DFT results

We ran GGA-PBEsol on L12 AuCu<sub>3</sub> (under +2.4% shear between [001] and [110]) and found that its density of states within about 0.2 eV of the Fermi level is 0.292 states/eV per atom, its mean Fermi velocity is 8.512 10⁵ m/s, its energy relative to the unstrained cell is 1.320 meV/atom and its shear stress is 1.667 GPa.
When Nb<sub>2</sub>MoRu intermetallic (space group P4/mmm) is calculated with GGA-PBEsol, the density of states within about 0.2 eV of the Fermi level is 0.498 states/eV per atom and the mean Fermi velocity is 3.749 10⁵ m/s.
When nickel ditelluride (space group Cmcm) is calculated with HSE, the density of states within about 0.2 eV of the Fermi level is 0.480 states/eV per atom.
When Ge<sub>3</sub>Si<sub>2</sub>C (space group Cm) is calculated with TM, the density of states within about 0.2 eV of the Fermi level is 0.079 states/eV per atom.
We ran r²SCAN on Mn<sub>4</sub>CoPtNi<sub>4</sub> intermetallic (space group P4/m) (+3% biaxial strain parallel to (001), zero out-of-plane strain) (remark: not the ground state) and found that its density of states within about 0.2 eV of the Fermi level is 0.450 states/eV per atom, its spin polarisation near the Fermi level is -29.51 % and its largest spin moment on one atom is 3.743 μB.
When CaIn<sub>2</sub>Sb (calcium indium antimonide) (space group P4/mmm) (under 3 GPa pressure) is calculated with LDA, the density of states within about 0.2 eV of the Fermi level is 0.434 states/eV per atom.
When Fe<sub>4</sub>Co<sub>2</sub>SiGe (space group P-4m2) (under +4.5% shear between [001] and [100]) is calculated with optPBE-vdW, the density of states within about 0.2 eV of the Fermi level is 0.423 states/eV per atom, the spin polarisation near the Fermi level is 43.80 % and the largest spin moment on one atom is 2.646 μB.
When CaFeO<sub>2</sub> (calcium iron oxide) (space group P4/mmm) is calculated with HSE, the density of states within about 0.2 eV of the Fermi level is 0.021 states/eV per atom, the spin polarisation near the Fermi level is 20.49 % and the largest spin moment on one atom is 3.648 μB.
When Ti<sub>5</sub>CrSn<sub>2</sub>O (titanium chromium tin oxide) (space group Cm) is calculated with LAK, the density of states within about 0.2 eV of the Fermi level is 0.734 states/eV per atom.
We ran GGA-PBEsol on CsCl-type TiRu (uniaxially strained by +0.75% along [111]) and found that its density of states within about 0.2 eV of the Fermi level is 0.253 states/eV per atom, its mean Fermi velocity is 7.329 10⁵ m/s, its energy relative to the unstrained cell is 0.502 meV/atom and its uniaxial stress, positive in tension is 1.773 GPa.
When TaNbRe<sub>4</sub>Mo<sub>2</sub> intermetallic (space group P-4m2) is calculated with AM05, the density of states within about 0.2 eV of the Fermi level is 0.823 states/eV per atom.
When HfZr<sub>2</sub>CoNi<sub>2</sub>Al<sub>3</sub> (space group Amm2) ((001) biaxial strain, ε = -2%) is calculated with SOGGA, the density of states within about 0.2 eV of the Fermi level is 0.657 states/eV per atom, the energy relative to the unstrained cell is 8.863 meV/atom and the mean in-plane stress, positive in tension is -4.844 GPa.